First-principles data

| Compound | Symmetry | Theory | Remark | Formation enthalpy [eV/atom] | measured |
|---|---|---|---|---|---|
| strontium iodide | P6₃/mmc | SCAN | - | -1.86 | SrI2 (Pbca): formation enthalpy = -135.5 kcal/mol, or -1.959 eV/atom (298 K) |
| MnCo₂Al₂Ga₂ | F222 | DFT-PBEsol | - | -0.35 | - |
| HfTaSe₄ | P-3m1 | HSE06+D3(BJ) | doubtful: it includes the strain energy of another functional's geometry | -1.17 | - |
| SrNiPdInSi | Pma2 | DFT-r2SCAN | - | -0.60 | - |
| CaPbSn2O6 | P4/mmm | DFT-PBEsol | - | -1.83 | - |
| Ti2Nb2Ge3 | R-3m | MACE-MPA-0 (machine-learned potential) | doubtful: it relaxed to a cell whose proportions differ from the given one's by over 8% | -0.23 | - |
| PbZrSi2O7 | C2 | optB86b-vdW | doubtful: it includes the strain energy of another functional's geometry | -2.87 | - |
| CoAgSb₆ | R-3 | PET-OMat-S (machine-learned potential) | - | 0.08 | - |
| MnZn | P4/mmm | DFT-r2SCAN | - | -0.10 | - |
| La₃In₃Se₂S₄ | P1 | DFT (LDA) | doubtful: it includes the strain energy of another functional's geometry | -1.39 | - |
| In₂GaAs₃ | I4/mmm | TM | doubtful: it includes the strain energy of another functional's geometry | -0.05 | - |
| Lu6PdIn2 | P-62m | WC | doubtful: it includes the strain energy of another functional's geometry | -0.42 | - |